Calculated properties

At the DFT (PBE) level, the eta-Sn4Au(001) surface (space group Ccce) (6.6-Å-thick slab) shows a nearest-neighbor distance averaged over all atoms of 2.742 Å, an extent of the slab's atomic coordinates along the surface normal of 4.800 Å and a shortest interatomic contact of 2.725 Å.
According to DFT (PBEsol), the tetragonal PdCo2(110) surface (space group I4/mmm) (7.4-Å-thick slab) has a nearest-neighbor distance averaged over all atoms of 2.388 Å, an extent of the slab's atomic coordinates along the surface normal of 5.750 Å and a shortest interatomic contact of 2.287 Å.
At the DFT (PBEsol) level, a neutral vacant S site (next to 2 Pt and 1 S) in triclinic PdPtSe2S2 (space group P-1) (24 atoms/cell) shows a calculated HOMO-LUMO gap of 0.117 eV.
At the optB88-vdW level, a substitutional Ca impurity at the Na site (site 4 of 6) in monoclinic WNa3N3 (space group Cc) (on 1 of 12 sublattice sites) (remark: doubtful: it includes the strain energy of another functional's geometry) shows a ΔE_sub of -1.04 eV.